Computed values

| compound | space group | system | functional | remark | result |
|---|---|---|---|---|---|
| ordered GaP0.4As0.4Sb0.2 | I-4m2 | - | GGA-PBEsol | - | C13 49.90 GPa; C33 111.0 GPa; C44 53.04 GPa; Voigt-Reuss-Hill Poisson ratio ν_VRH 0.246; estimated Vickers hardness (empirical correlation) 6.499 GPa; aggregate compressional wave velocity VP 5.054 km s⁻¹ |
| K3Sc3Se2STe3 | Cm | +1.6% uniaxial strain along [100], other dimensions held | GGA-PBEsol | doubtful | static dielectric constant 16.7 |
| ZrCuPdAl | F-43m | - | GGA-PBEsol | - | Voigt-Reuss-Hill Poisson ratio ν_VRH 0.391; aggregate compressional wave velocity VP 5.120 km s⁻¹; transverse acoustic velocity vT in polycrystalline form 2.164 km s⁻¹; ΘD (elastic) 291.9 K |
| Hf2MoPd | Fm-3m | - | sX-LDA | - | DOS within ~0.2 eV of EF 0.396 states/eV per atom; Fermi velocity averaged over the Fermi surface 4.937 10⁵ m/s |
| ordered In0.5Ga0.5SbSeTe2 | Pm | - | optB88-vdW | doubtful: it includes the strain energy of another functional's geometry | ΔHf -0.22 eV/atom |
| In2BP3 | I-4m2 | +3% uniaxial strain along [001] | PBE0 | - | calculated band-gap energy 1.76 eV |
| AcHgO6I | P312 | - | r²SCAN | - | a 5.644 Å; unit-cell edge length c 5.122 Å; volumetric mass density 7.644 g cm⁻³; average nearest-neighbor distance ⟨dNN⟩ 2.011 Å; d_min(Ac–first shell) 2.535 Å; distance from actinium to the furthest atom in its first coordination sphere 2.535 Å |
| BaZn | P4/mmm | - | HSE06 | doubtful: it includes the strain energy of another functional's geometry | ΔHf -0.14 eV/atom |
| Sc6Pd3LiAg2 | Immm | - | LDA | doubtful: it includes the strain energy of another functional's geometry | ΔE_mix vs. Fm-3m Sc2PdAg and Fm-3m Sc2PdLi -1.345 meV/atom |
| ordered Sr0.5Ca1.5N2H | P1 | - | r²SCAN | - | average volume per atom 15.5 Å3/atom |
| ordered PbS0.4Se0.6 | I4/mmm | +1.5% biaxial strain in the (001) plane | GW (G0W0@HSE06) | - | calculated smallest valence-to-conduction band gap at the same k-point 0.878 eV |
| K5RbTe2F2 | I4/mmm | - | HSE06 | doubtful: it includes the strain energy of another functional's geometry | ΔE_mix vs. Pm-3m Rb3TeF and Pm-3m K3TeF 4.214 meV/atom |